Calculated properties

HSE06 run on BaLaAlS₄ (#11) finished: calculated widest gap near the Fermi level = 2.676 eV, calculated gap between filled and empty levels = 2.676 eV
r2SCAN run on A15 Nb₃Te, As_Nb defect, As doping level: 8.33% finished: mean distance from the doped site to its 14 nearest neighbours = 3.188 Å, change in volume per atom = 2.300 %
r2SCAN run on MnCo₃(100) surface (#139), slab thickness = 3.5 Å finished: net moment = 2.40 μB per atom
HSE12s run on wurtzite AlN (P63mc) finished: calculated widest gap near the Fermi level = 5.816 eV, calculated gap between filled and empty levels = 5.816 eV [lab value: band gap = 6.2 eV (adamantine, 300 K)]
PBEsol run on ZrPd5As (P4/mmm) finished: density of states within about 0.4 eV of the Fermi level = 0.367 states/eV per atom
r2SCAN+rVV10 run on Ba2ZrTiO6 (Fm-3m), V substituting for Ti, 1 in 4 (remark: doubtful: the run may have ended in a false, metastable or unconverged electronic or spin state) finished: substitution energy = 2.60 eV
PBEsol run on Ca₂CdAsBi (#36) (remark: without LO-TO splitting) finished: top optical phonon = 214 cm⁻¹
PBEsol run on AuCu₂GeTe₄ (#121) finished: density of states within about 0.4 eV of the Fermi level = 0.410 states/eV per atom